First-principles data

When diffusion of the interstitial H along the Σ3 (111)[1-10] symmetric tilt grain boundary in fluorite NiSi2 is calculated with RPBE (remark: not checked against measurements), the defect formation energy at the boundary minus that of the same defect in bulk NiSi₂ is -1.38 eV.